Computed values

Calculations on O at an interstitial site in amorphous In-Ga oxide (In:Ga = 1:1 at. ratio) (at a site where it rests at charge 0 as a peroxide ion, with O bonded to Ga at 1.96 Å, Ga at 2.01 Å, and O bonded to Ga at 1.89 Å) with HSE06 (remark: a learned potential made the glass; not checked against measurements, and a related check on crystals missed; a single hole may be bound too weakly; one site in one model) yield an effective correlation energy U of -0.56 eV. Calculations on N on O's site in amorphous In-Ga oxide (In:Ga = 3:1) (at an O site originally bonded to Ga at 1.82 Å, In at 2.23 Å, In at 2.24 Å) with DD-PBE0 (remark: a learned potential made the glass; not checked against measurements, and a related check on crystals missed; a single hole may be bound too weakly; one site in one model) yield an effective correlation energy U of -0.10 eV. Calculations on a hole-induced peroxide defect (self-trapped holes, net charge +2) in amorphous InGaZnO4 generated by melt quenching at 3 K/ps (on atoms within a few Å of an O site at the top of the valence band, originally bonded to Ga at 1.86 Å, Zn at 1.88 Å, In at 2.10 Å, Zn at 2.15 Å) with DD-PBE0 (remark: a learned potential made the glass; not checked against measurements, and a related check on crystals missed; a single hole may be bound too weakly; one site in one model) yield an effective correlation energy U of -1.29 eV. With HSE06, we obtain for interstitial-type O defect near the boundary of non-crystalline HfO2 on non-crystalline SiO2 (1.8 Å into the amorphous HfO2 from interface 2, bonded to 4 Hf at charge +2, bonded to 2 Hf + 1 Si at charge -2) (remark: one site in one model; includes a wider rearrangement of the stack; the defect moves or rebonds away from this site; not converged with the cell's size; this method missed its lab check) an effective electron correlation energy, U_eff, of the defect in charge state +1 of -0.71 eV and an effective electron correlation energy, U_eff, of the defect in charge state 0 of 1.14 eV. Calculations on O_i in a-In-Ga-Zn-O (In:Ga:Zn = 1:3:2) (at a site where it rests at charge 0 as a peroxide ion, with O bonded to Zn at 2.06 Å, In at 2.16 Å, Zn at 2.17 Å, and O bonded to Zn at 1.94 Å, Zn at 1.99 Å) with HISS (remark: a learned potential made the glass; not checked against measurements, and a related check on crystals missed; a single hole may be bound too weakly; one site in one model) yield an effective correlation energy U of -0.41 eV. Calculations on an O vacancy near the interface of amorphous Al2O3 on amorphous InGa3Zn2O8 (5.0 Å into the amorphous InGa3Zn2O8 from interface 1, at a site bonded to 2 Ga + 2 Zn) with TASK (remark: one site in one model; includes a wider rearrangement of the stack; not converged with the cell's size; a lower structure may be missing; the same calculation in HSE06 missed its lab check) yield an effective electron correlation energy, U_eff, of the defect in charge state +1 of -0.61 eV. Calculations on an O vacancy near the interface of HfO2/SiO2 on Si(001) (1.1 Å into the amorphous HfO2 from interface 2, the first interface of SiO2 with HfO2, at a site bonded to 3 Hf) with TASK (remark: one site in one model; not converged with the cell's size; a lower structure may be missing; the same calculation in HSE06 missed its lab check) yield an effective electron correlation energy, U_eff, of the defect in charge state +1 of -0.27 eV. Calculations on carbon substituted for silicon near the interface of SiO2 with the (1-100) face of 4H-SiC (on the 4H-SiC side, 2.0 Å from interface 1, site with 4 C nearest neighbors) with TASK (remark: one site in one model; the same calculation in HSE06 missed its lab check) yield an effective electron correlation energy, U_eff, of the defect in charge state 0 of 2.02 eV and an effective electron correlation energy, U_eff, of the defect in charge state -1 of 0.76 eV. Calculations on the N_O defect in a-In-Ga-Zn-O with a cation ratio of In:Ga:Zn = 4:1:1 (site: O, original coordination: 4 In (2.14, 2.18, 2.24, 2.40 Å)) with r²SCAN (remark: a learned potential made the glass; not checked against measurements, and a related check on crystals missed; a single hole may be bound too weakly; one site in one model) yield an effective correlation energy U of 0.37 eV. Calculations on interstitial O2 in a-InGaZnO with In:Ga:Zn = 1:1:2 (at the edge of a void, where it stays an S = 1 O2 molecule at net charge 0, neither O attached to a metal atom) with r²SCAN (remark: a learned potential made the glass; not checked against measurements, and a related check on crystals missed; one site in one model; includes a lasting rearrangement of the glass) yield an effective correlation energy U of -0.15 eV. With HISS, we obtain for interstitial-type O defect near the boundary of non-crystalline HfO2 on non-crystalline InGaZnO4 (at a depth of 3.9 Å in amorphous HfO2 from interface 1, bonded to 3 Hf + 1 O for q = +2 and to 3 Hf for q = -2) (remark: one site in one model; includes a wider rearrangement of the stack; the defect moves or rebonds away from this site; not converged with the cell's size; its depth differs with its charge; the same calculation in HSE06 missed its lab check) an effective electron correlation energy, U_eff, of the defect in charge state -1 of -2.07 eV. Calculations on the O2 interstitial in amorphous In-Zn oxide with a cation ratio of In:Zn = 1:3 (at a site beside a void where it rests at charge 0 as a triplet O2 molecule, with O bonded to Zn at 2.23 Å, and O bonded to In at 2.48 Å) with HSE06 (relaxed in HSE06) (remark: a learned potential made the glass; not checked against measurements, and a related check on crystals missed; one site in one model) yield an effective correlation energy U of 0.97 eV.